| formula | space group | system | method | remark | result | measured |
|---|---|---|---|---|---|---|
| layer of adsorbed SiCl on Si/Ti-terminated C54-phase TiSi2(131) (lattice parameters a < b < c) | - | slab cell with a surface area of 1.11 nm² | optB88-vdW//rev-vdW-DF2 | not checked against measurements | adsorbate formation energy, averaged over all adsorbates at 3.6/nm², with respect to SiH4(g), HCl(g) and H2(g) -1.68 eV; adsorbate formation energy, averaged over all adsorbates at 5.4/nm², with respect to SiH4(g), HCl(g) and H2(g) -1.53 eV; adsorbate formation energy, averaged over all adsorbates at 7.2/nm², with respect to SiH4(g), HCl(g) and H2(g) -1.42 eV; adsorbate formation energy, averaged over all adsorbates at 9.0/nm², with respect to SiH4(g), HCl(g) and H2(g) -1.27 eV; adsorbate formation energy, averaged over all adsorbates at 10.0/nm², with respect to SiH4(g), HCl(g) and H2(g) -1.14 eV | - |
| an isolated pair of neutral B and Ta atoms | - | lowest electronic state found, relative to the separate atoms | scalar-relativistic PBE0 | not checked against measurements; lacks spin-orbit coupling, which matters here | potential energy of interaction with the atoms 1.3 Å apart 6.975 eV; potential energy of interaction with the atoms 1.4 Å apart 2.862 eV; potential energy of interaction with the atoms 1.5 Å apart 0.385 eV; potential energy of interaction with the atoms 1.6 Å apart -1.298 eV; potential energy of interaction with the atoms 1.8 Å apart -2.681 eV | - |
| amorphous SiO2 surface with 4.1 OH groups per nm² | - | band of the N-C stretch of CH2 bonded to C and N (mixed with the N-C stretch of CH3 bonded to N; skeletal bend at Hf bonded to two N and two O; 2 modes per cell) at the reacting site after the step O-H* + O-Hf(NEtMe)3* → (O)2Hf(NEtMe)2* + HNEtMe (earlier: Hf(NEtMe)4 binds at O-H and loses NEtMe as HNEtMe), 1.5 nm² per periodic cell | DFT-PBEsol | one small patch, and a learned potential made the glass; the product may have lower forms | mean internuclear distance r of the bonds taking part in the stretch 1.454 angstrom | - |
| OH-terminated amorphous TiO2 (4.1 OH nm⁻²) | - | reaction O-H* + MoCl5 → O-MoCl4* + HCl at a full inhibitor layer of butanethiol (bound by BuSH + OH* → C4H9S* + H2O; 2.7 per nm²), less one molecule per cell,, in-plane cell area 1.46 nm² | HSE06-D3(BJ)//r2SCAN+rVV10 | not checked against measurements; one patch of a glass that a learned potential made; other bonds change too; the separated products may be too high | reaction energy between isolated reactants and isolated products -1.51 eV | - |
| amorphous InGaZnO4 generated with a cooling rate of 3 K/ps | - | In atom (bonded to 6 O; 3.88 Å from the defect) at an O vacancy holding two H (charge +2; as one H on metal and a hydroxyl; the missing O was bonded to 2 In and 1 Zn; nearest metals In at 2.1 Å, Zn at 2.1 Å, In at 2.2 Å, Ga at 2.9 Å and Zn at 3.4 Å) | LAK on r2SCAN geometries | such values missed their lab check, which had only other elements; a learned potential made the glass | ¹¹⁵In NMR quadrupolar coupling parameter C_Q 204 MHz | - |
| gas-phase electron-impact dissociative ionization e + LaH2(OH) → LaH(OH)⁺ + H + 2e | - | - | PBE0-D3(BJ)//ωB97X-D3(BJ) | not checked against measurements | minimum energy thermochemically required for the reaction at 0 K 8.01 eV | - |
| trigonal YOF | - | O-site P (P_{O}) | DFT-HSE06 | - | distance between P and its nearest neighbor Y in the -1 charge state 2.49 angstrom; displacement of P from the lattice site in charge state -1 0.38 angstrom | - |
| elementary step Ti(CH3CH(CH3)O)(NH)* + H* → Ti(NH)* + CH3CH(CH3)OH* over TiN(100) with mixed N/Ti termination | - | - | RPBE//rev-vdW-DF2 | the saddle is only one stage's, and another may be higher; DFT didn't follow the whole path | energy barrier measured from the isolated adsorbed reactants 1.86 eV | - |
| 2H-MoS2 | - | Mg interstitial (Mg_{i}) | r2SCAN+rVV10 | - | QTAIM charge of the Mg atom with the defect in the +2 charge state 1.71 e; QTAIM charge of the Mg atom with the defect in the +1 charge state 1.67 e; QTAIM charge of the Mg atom with the defect in the 0 charge state 1.65 e | - |
| gaseous BF(NH3) | - | name: amminefluoroboron | ωB97M-V without VV10//ωB97X-D3(BJ) | - | dipole moment 2.29 D | - |
| gas-phase dissociation Se(NMe2)(OH)⁻ → Se(NMe2) + OH⁻ | - | - | ωB97M-V//ωB97X-D3(BJ) | not checked against measurements | energy of dissociation at 0 K 1.08 eV | - |
| monoclinic Ga2O3 | - | Ga-site Mg (Mg_{Ga}), 4i lattice site, nearest-neighbour shell of 6 O atoms, mean separation 2.00 Å | DD-RSH-CAM | a lower state may be missing; the host's gap may be too wide; this method missed its lab check | (1-/0) acceptor level above the valence band 2.15 eV; (1-/0) acceptor level below the conduction band 3.60 eV | Ga2O3 (β, C2/m): defect level above the valence band = 1.05 eV (for Mg, acceptor, peak specific to Mg doping, approximate, PICTS) |
| Ru(EtCp)2 adsorbed on Al-terminated RuAl(100) precovered with 1.2 (EtCp) per nm² | - | slab cell with a surface area of 1.61 nm² | rev-vdW-DF2 | the search may have missed a lower arrangement of the layer | adsorbate net charge from Bader charge analysis -0.10 e; work-function difference between the surface with and without the adsorbate -0.16 eV; largest harmonic frequency of the adsorbed species 3146 1/cm | - |
| monoclinic HfO2(010) between W(110) electrodes with 5.6 more O per nm² | - | O atom (bonded to 1 Hf at 2.01 Å and 2 W at 2.02 to 2.09 Å; 2.6 Å from the defect's centre; 1.6 Å into the monoclinic HfO2(010) from the electrode's outer plane) at interstitial N (1.7 Å into the monoclinic HfO2(010) from the electrode's outer plane) in a stack | PBEsol ΔSCF on r2SCAN geometries | atoms' shifts narrowly missed their lab check; one small model of the interface; atoms move off their sites | E_B(O 1s, with defect) − E_B(O 1s, same atom without defect) -0.50 eV; initial-state O 1s binding energy shift relative to the same atom in the defect-free structure -0.21 eV; O 1s ΔBE, final-state part (with defect minus without, same atom) -0.29 eV | - |
| hexagonal close-packed Ti | - | Ge-vacancy complex (V_{Ti}–Ge_{Ti}), in the most stable geometry along its diffusion pathway | RPBE | a rival form or path lies close; the same calculation in PBEsol missed its lab check | lowest eigenvalue of the elastic dipole tensor (positive for lattice expansion) -9.9 eV; P_2, elastic dipole tensor eigenvalue with P_1 ≤ P_2 ≤ P_3 (positive for expansion) -7.4 eV; highest principal component of the elastic dipole tensor, P_max (positive for expansion of the host) -5.3 eV | - |
| Ca2Cu | No. 62 | r2SCAN cell and atomic positions, with c > a > b | DFT-PBEsol | without dispersion, so weakly bound layers or chains may lie too far apart | Sharvin conductance per unit area through the (111) plane 0.354 ×10¹⁵ S/m² | - |
| otherwise H-terminated Si(110) | - | band of the scissor of SiH2 bonded to C and Si (one mode per cell) at the reacting site before the step SiH2CH3* → SiH* + CH4(g) (at two bonded surface atoms (Si-SiH2CH3 and Si-H)), 1.3 nm² per periodic cell | rev-vdW-DF2 | - | harmonic normal-mode frequency 898 1/cm | - |
| hydrogen-free a-SiOC containing 9 at.% carbon (Si42C10O64 cell) | - | one CO2 molecule, at the top of the barrier for crossing a ring of 9 Si and 9 O at one periodic cell's bottleneck, centred 2.43 Å from the nearest atom of the undisturbed structure, closest gas–glass contact C–O 2.52 Å | r2SCAN+rVV10 | the glass is a bond-switching model; for the intact gas, which may also react with the glass | net Bader charge on the molecule -0.02 e; largest bond distance within the molecule 1.172 angstrom; largest shift in position of a host atom 0.17 angstrom; glass deformation energy E_def 0.11 eV | - |
| the gas-phase protolysis InCl3 + HCOOH → In(HCOO)Cl2 + HCl | - | - | ωB97X-D3(BJ) | - | reacting In-Cl bond length in reactant 1 2.28 angstrom; Mayer bond order (MBO) of the reactive In–Cl bond in the first reactant 1.06; q_Hirshfeld(In) in the first reactant 0.67 e; H–O bond length (reacting bond, second reactant) 0.97 angstrom; H–O Mayer bond order in the second reactant (reacting bond) 0.95 | - |
| hcp Ru | P63/mmc | Pd on Ru's site next to a vacancy of Ru, in the lowest form on its migration path | DFT-PBEsol | a rival form or path lies close; this method missed its lab check | V_rel -3.0 Å3 | - |
| interstitial N at the metastable form of the coincidence interface of IrAl(110) with O-terminated α-quartz SiO2(0001) | - | one solute atom per 1.27 nm², matched at 10:6 surface cells, rotated by 0°, SiO2 strained by 1.4% and -0.6% | DFT-r2SCAN | not checked against measurements; an idealized interface, with no sites tried inside the SiO2; the partner has distorted; the clean interface may be only metastable; the host has moments that may be an artifact | segregation energy at the most stable site, relative to an interstitial site in bulk IrAl (negative = favourable) -3.74 eV | - |
| SiO2 on Si(110) | - | Si dangling bond (backed by three Si, a centre of the Pb family) near the interface, 0.7 Å into the Si from interface 2, total charge 0, reaction: Si• + HF → Si-F + H | RPBE | one path at one site in one model; the released atom ends up bonded, not free; an end point may not be fully relaxed; more than one step, with one saddle converged; not checked against measurements | ΔE_TS vs. DB⁰ + HF(g) 1.48 eV | - |
| C2H6 on an initially clean (110) surface of NiAl | - | non-dissociative adsorption, θ = 1.08 nm⁻² | r2SCAN+rVV10 | - | minimum non-bonding separation of adsorbate H from surface Ni 2.84 angstrom; largest change in carbon-hydrogen bond length on adsorption 0.004 angstrom; largest change in carbon-carbon bond length on adsorption -0.001 angstrom | - |
| reaction MoH2Cp2* → MoH2(cyclo[CCHCHCHCH])(Cp)* + H* on Mo(110) precovered with 4.6 H per nm² | - | slab cell with a surface area of 1.75 nm² | rev-vdW-DF2 | - | stretched C-H bond length in the TS geometry (bond breaking) 1.52 angstrom; imaginary frequency of the transition state (magnitude, rigid slab) 1125 1/cm; q_Bader(ads) at the TS -1.55 e; zero-point energy correction to the forward activation energy -0.20 eV | - |
| clean Cu(100) | - | ordered monolayer of the thiol C2H6S (R-SH → RS* + ½ H2, R = ethyl), packing density 5.26 molecules/nm², 2 per supercell | BEEF-vdW on rev-vdW-DF2 geometries | this kind of calculation missed its lab check; without the metal adatoms that real thiolates bind; such changes were mostly too negative | ΔWF upon coating -1.76 eV | - |
| GaP | - | phosphorus–gallium divacancy (V_{P}–V_{Ga}), global-minimum configuration found for each charge state | DFT-r2SCAN | not checked against measurements | lowest of the three principal elastic dipole components, charge -2, Fermi level pinned to the VBM (positive = lattice dilation) -17.6 eV; middle principal elastic dipole moment at charge -2, Fermi level at VBM (sign convention: positive expands the crystal) -9.1 eV; largest principal value of the elastic dipole tensor in charge state -2 with the Fermi level at the VBM (positive for lattice expansion) -8.9 eV | - |
| clean W(110) | - | reaction Ta(NtBu)(NMe2)3 → C10H26N4Ta* + H* (by C-H scission; Ta(NtBu)(NMe2)3 = (tert-butylimido)tris(dimethylamido)tantalum) at a full inhibitor layer of (dimethylamino)trimethylsilane (bound by SiMe3(NMe2) → SiC5H14N* + ½ H2; 2.0 per nm²), 1.48 nm² slab cell, gas phase at 10 Pa | transition-state theory on optB88-vdW//r2SCAN+rVV10 | not checked against measurements; assumes that the H is carried off; the inhibitors move aside, over an unknown barrier; with estimated vibrations | log10(net TOF / s⁻¹) at 150 °C, without competing reactions -12.3; log10(net TOF / s⁻¹) at 250 °C, without competing reactions -11.3; log10(net TOF / s⁻¹) at 350 °C, without competing reactions -10.5 | - |
| ZrN | No. 225 | self-supporting film (orientation (110), thickness 0.49 nm), number of atomic layers N = 3 | DFT-r2SCAN | magnetic here, unlike the bulk, perhaps spuriously | DOS at E_F 0.481 states/(eV atom) | - |
| bare Ir(111) | - | O atom (in CO; bonded to C; one of 2 alike) of reacted CoCp(CO)2 (split into C5H5Co (on Ir) and 2 × CO (on Ir)), coverage 0.98 per nm² | r2SCAN ΔSCF on r2SCAN+rVV10 geometries | not checked against measurements; other products may be lower | core-level O 1s binding-energy shift (relative to O bonded to C in gaseous CoCp(CO)2, after adding the adsorbate-free surface's work function) -1.23 eV; initial-state part of the O 1s shift (relative to O bonded to C in gaseous CoCp(CO)2, after adding the adsorbate-free surface's work function) 1.10 eV; final-state (screening) part of the O 1s shift (relative to O bonded to C in gaseous CoCp(CO)2, after adding the adsorbate-free surface's work function) -2.33 eV | - |
| free-standing HfO2 slab (parent phase: antipolar orthorhombic Pbca, orientation: (100), cation layers: 6) | - | indices based on a 10.0 × 5.2 × 5.0 Å unit cell, -1.5% in-plane biaxial strain, no adsorbates | one-shot HSE06 on r2SCAN+rVV10 orbitals and geometries | this method missed its lab check; the k-mesh can miss a band edge | ionization energy (IE) from the bulk VBM to the higher of the two faces' vacuum levels 8.96 eV; E_vac − E_VBM(bulk) on the side with the lower vacuum level 8.61 eV | - |
| V_O in amorphous In-Ga-Zn-O (In:Ga:Zn = 5:1:6 at. ratio) | - | structure 6, 162 atoms per cell, E_F = E_C, μ = ½E(O2) | DFT-r2SCAN | a learned potential made the glass; not checked against measurements | formation energy of the most stable site plus percolation barrier for migration, charge +2 2.80 eV | - |
| YNiGe2 | No. 63 | r2SCAN-relaxed structure, a < c < b | DFT-HSE06 | - | (ρ₀λ)_a, constant mean free path 13.4 ×10⁻¹⁶ Ω m²; ρλ along the b axis at constant λ 21.6 ×10⁻¹⁶ Ω m²; resistivity–mean free path product for transport along c, constant-λ approximation 12.4 ×10⁻¹⁶ Ω m²; ratio λ/⟨σ⟩ of mean free path to direction-averaged conductivity (constant λ) 14.8 ×10⁻¹⁶ Ω m² | - |